DFT results

orthorhombic HfO2(100) on amorphous SiO2, Si atom (bonded to 4 O at 1.60 to 1.65 Å; 3.1 Å from the defect's centre; 1.7 Å into the amorphous SiO2 from the interface) at interstitial H (charge -1; 1.1 Å into the orthorhombic HfO2 from the interface) in a stack by PBEsol ΔSCF on HSE06 geometries (remark: atoms' shifts narrowly missed their lab check; one small model of the interface; the frozen core made Si's shifts 12% too large in test molecules) → ΔE_B(Si 2p) referenced to the average line position inside the a-SiO2 layer without the defect -1.05 eV, initial-state Si 2p CLS vs. the mean line of the defect-free a-SiO2 interior -0.59 eV, final-state contribution to the Si 2p core-level shift relative to the mean line inside defect-free amorphous SiO2 -0.46 eV
SiO2/Si3N4 interface, Si atom (bonded to 4 N at 1.73 to 1.80 Å; 1.7 Å from the defect's centre; 3.8 Å into the amorphous Si3N4 from the interface) at an N dangling bond (backed by two Si) (charge +1; spin moment 2 μB; 4.5 Å into the amorphous Si3N4 from the interface) in a stack by HSE06 ΔSCF (remark: atoms' shifts narrowly missed their lab check; one small model of the interface; the mean of any spin-split line; its carriers may lie in a trap of the stack's own; this charge may be bound only by the small cell; the frozen core made Si's shifts 12% too large in test molecules) → defect-induced shift in the Si 2p binding energy of the same atom 0.05 eV
SiO2-covered Si(001), Si atom (bonded to 4 Si at 2.35 to 2.54 Å; 4.2 Å from the defect's centre; 6.6 Å into the Si from the other interface) at interstitial H (charge -1; 8.9 Å into the Si from the interface) in a stack by HSE06 ΔSCF (remark: atoms' shifts narrowly missed their lab check; one small model of the interface; the frozen core made Si's shifts 12% too large in test molecules) → Si 2p core-level shift relative to the mean binding energy inside defect-free Si -0.77 eV
SiO2/4H-SiC (polar faces), Si atom (bonded to 3 O at 1.61 to 1.66 Å and 1 Si at 2.41 Å; 1.3 Å from the defect's centre; 3.6 Å into the amorphous SiO2 from the interface at the Si face (0001) of 4H-SiC) at an O vacancy (charge +2; 2.7 Å into the amorphous SiO2 from the interface at the Si face (0001) of 4H-SiC) in a stack by HSE06 ΔSCF (remark: atoms' shifts narrowly missed their lab check; one small model of the interface; the frozen core made Si's shifts 12% too large in test molecules; includes this model's interface dipole; not converged with the cell's size) → Si 2p CLS vs. the mean BE inside defect-free 4H-SiC 1.90 eV
SiO2/Si0.75Ge0.25(110) strained to Si, Si atom (bonded to 3 Si at 2.33 to 2.35 Å; 0.0 Å from the defect's centre; 0.5 Å into the Si0.75Ge0.25 from the interface) at a Si dangling bond (backed by three Si, a centre of the Pb family) (charge -1; 0.5 Å into the Si0.75Ge0.25 from the interface) in a stack by HSE06 ΔSCF (remark: atoms' shifts narrowly missed their lab check; one small model of the interface; the frozen core made Si's shifts 12% too large in test molecules) → defect-induced shift in the Si 2p binding energy of the same atom -1.53 eV